{"compound": "Al(acac)(CH3)2* → Al(CH3)2* + acac* on Cu(111)", "system": "acac: acetylacetonate", "method": "rev-vdW-DF2", "remark": "DFT didn't follow the whole path", "d_TS(Al-O), breaking bond [Å]": 3.17, "absolute value of the transition-state imaginary frequency, frozen slab [cm⁻¹]": 66, "net Bader charge on the adsorbate in the activated complex [e]": -0.18, "ZPE correction to the forward barrier [eV]": -0.06}
{"compound": "reaction Al(N(CH3)2)(acac)* → Al(N(CH3)2)* + acac* on Al-terminated Ni2Al3(10-11)", "system": "acac: acetylacetonate", "method": "rev-vdW-DF2", "d_TS(Al-O), breaking bond [Å]": 3.62, "absolute value of the transition-state imaginary frequency, frozen slab [cm⁻¹]": 56, "net Bader charge on the adsorbate in the activated complex [e]": -2.73, "ZPE correction to the forward barrier [eV]": -0.07}